## A15 V₃Au, +1% uniaxial strain along [110]
LDA results
density of electronic states g(E) within roughly 0.2 eV on either side of the Fermi level: 1.804 states/eV per atom